Calculated properties

one Ru atom adsorbed on Si(111) with each topmost Si atom capped by a single Cl
functional: r²SCAN+rVV10
closest Si separation at the diffusion saddle point (lowest-barrier hop): 2.26 Å
saddle-point height over the outermost atom of the clean surface, lowest-energy hopping path: -1.16 Å
unsigned Hirshfeld spin moment of the adatom in the transition state for the easiest hop: 1.15 Bohr magnetons

perovskite (SrTiO3)_4 containing 1 substitutional Hf at Ti positions, (001) film clamped to the lattice of SrMoO3, space group P1, pseudocubic axes a ≤ b, single domain at 0 K and fixed strain
functional: LDA
remark: the same calculation in r2SCAN+rVV10 missed its lab check; for one orientation of the dopants; the cell is polar, so this may be a frozen ferroelectric's response; omits the quantum motion that keeps real SrTiO3 non-polar
avg. static dielectric constant κ: 84.1
static out-of-plane permittivity: 63.1
total (electronic + ionic) dielectric constant along a: 85.6
static dielectric tensor component εbb: 104
c-axis static dielectric constant: 63.1

gas-phase abstraction Ir(MeCp)(chd) + H → Ir(cyclo[C(CH2)CHCHCHCH])(chd) + H2, chd: 1,3-cyclohexadiene
functional: transition-state theory with Eckart tunneling on PW6B95-D3(BJ)//ωB97X-D3(BJ)
remark: not checked against measurements
common logarithm of the high-pressure limiting rate coefficient in cm³ molecule⁻¹ s⁻¹ at 100 °C: -13.5
common logarithm of the high-pressure limiting rate coefficient in cm³ molecule⁻¹ s⁻¹ at 200 °C: -13.0
common logarithm of the high-pressure limiting rate coefficient in cm³ molecule⁻¹ s⁻¹ at 300 °C: -12.7
common logarithm of the high-pressure limiting rate coefficient in cm³ molecule⁻¹ s⁻¹ at 400 °C: -12.4

reduced-density amorphous InGaZnO4 (ρ = 4.75 g cm⁻³), In atom (bonded to 5 O at 2.00 to 2.27 Å), defect-free, quenched sample 5
functional: r2SCAN
remark: such values missed their lab check, which had only other elements; a learned potential made the glass
¹¹⁵In NMR quadrupolar coupling parameter C_Q: -317 MHz
asymmetry ηQ of the quadrupole coupling tensor: 0.06

clean Ru(0001), surface Ru atom (bonded to H and 9 Ru, and to C of the adsorbate; level with the adsorbate-free surface's top heavy atom) beside intact adsorbed butanal, coverage 0.99 per nm²
functional: RPBE ΔSCF on r²SCAN+rVV10 geometries
remark: its lab check passed, but had no case like this
Ru 3d5/2 binding energy (referenced to the Fermi level, calibrated to one measured line): 279.78 eV
EB(Ru 3d5/2) − EB(substrate Ru 3d5/2): -0.21 eV

GeCl2⁺ + C2H4 + 2e⁻ channel in electron ionization of gas-phase GeCl2(C2H4)
functional: B2GP-PLYP-D3(BJ)//ωB97X-D3(BJ)
remark: not checked against measurements
thermochemical threshold at 0 K: 10.37 eV

reaction Mo(CH3NCH2)(N(CH3)2)* → Mo(N(CH3)2)* + CH3NCH2* on Mo(110)
functional: RPBE//rev-vdW-DF2
remark: this method puts whole depositions too far uphill
energy of reaction with all species adsorbed separately: 0.47 eV

Si-N bond scission by aqueous NH3 in SiF3-NHSiH3 (a model cluster for Si3N4), 3 further explicit waters, etchant at 1 mol/L, associative path
functional: LC-ωPBE-D3(BJ)/SMD//B3LYP-D4
remark: this method missed its lab check
G(reactant complex) − G(separated reactants) at 25 °C: 46.5 kJ/mol
Gibbs energy change from the separated reactants to the first intermediate (adduct) at 25 °C: -38.6 kJ/mol
free energy of the hydrogen-transfer transition state TS2 with respect to the isolated reactants at 25 °C: -4.1 kJ/mol
ΔG(separated reactants → adduct Int2) at 25 °C: -18.2 kJ/mol
relative Gibbs energy of the third transition state (Si-N bond formation, 25 °C, separated reactants = 0): 14.7 kJ/mol
relative Gibbs energy of intermediate 3 (adduct, 25 °C, separated reactants = 0): -43.0 kJ/mol

amorphous SiO2 with 4.1 OH per nm², reaction O-H* + Si(nPr)Cl3 → O-Si(nPr)Cl2* + HCl (Si(nPr)Cl3 = trichloro(propyl)silane), 1.45 nm² cell, gas at 10 Pa
functional: transition-state theory on r²SCAN+rVV10
remark: not checked against measurements; one patch of a glass that a learned potential made; the slab has a lower form
Arrhenius activation energy for desorption of the gaseous product at 250 °C: 0.39 eV
log10(A_des / s⁻¹) for the gaseous product at 250 °C: 15.1
lg(k_des/s⁻¹) for gaseous product desorption, T = 250 °C: 11.3

Si2N2O (Cmc21), Ti on Si's site, charge -2, spin 1, about C1 symmetry, nucleus: Ti with 1 O at 1.91 Å and 3 N at 2.05 to 2.08 Å, part of the defect and with the most spin
functional: DD-PBE0 on HSE06 geometries
remark: this charge is never the stable one; the ground state is unsure
N↑ − N↓ in the atom's Voronoi cell: 1.655 electrons

interstitial oxygen in amorphous Ga2O3, at a site where it rests at charge 0 as a peroxide ion, with O bonded to Ga at 1.86 Å, Ga at 2.16 Å, and O bonded to Ga at 1.90 Å, Ga at 2.16 Å
functional: HISS
remark: a learned potential made the glass; not checked against measurements, and a related check on crystals missed; one site in one model
transition level ε(0/2−) measured down from the CBM: 1.69 eV
transition level ε(0/2−) measured from the VBM: 3.03 eV

hydrogenated amorphous silicon carbide (a-SiC:H, 42 at.% H, Si40C44H60 cell), one N2 molecule, at one cell's bottleneck, in a ring of 12 Si and 12 C atoms, centred 1.37 Å from the nearest atom of the undisturbed glass, closest contact N to H 2.19 Å
functional: transition-state theory on r²SCAN+rVV10
remark: not checked against measurements; the glass is a bond-switching model; uncertain by an order of magnitude or more; a real film may be far more permeable
log10 P at 25 °C for that cell (dilute-gas permeability P in mol/(m·s·Pa)): -53.2
log10 P at 200 °C for that cell (dilute-gas permeability P in mol/(m·s·Pa)): -39.2
log10 P at 400 °C for that cell (dilute-gas permeability P in mol/(m·s·Pa)): -32.1

gaseous RuHF, name: fluorohydridoruthenium
functional: B2GP-PLYP-D3(BJ)//ωB97X-D3(BJ)
remark: not checked against measurements
anion vertical detachment energy: 2.01 eV

asymmetric 45.0° grain boundary (4 -4 1)/(-1 -14 10) (Σ99) in fcc Ir
functional: r2SCAN
remark: not checked against measurements
grain boundary energy (γgb): 1.94 J/m²

HfO2 with the monoclinic P21/c structure, Fe acceptors on 12.5% of the cation sublattice, O-site vacancies (3.12%) providing charge compensation, stress-free, one quasi-random Hf28Fe4O62 cell
functional: r²SCAN+rVV10
density ρ: 9.475 g/cm3
ω_eff of the polar phonons: 340 1/cm

CO adlayer on the Co/Si-terminated CoSi2(110) surface, 1.21 nm² cell
functional: r²SCAN+rVV10//rev-vdW-DF2
remark: not checked against measurements; a forced packing, past saturation
E_ads per adsorbate at 11.5 nm⁻² (average, negative = bound): -1.24 eV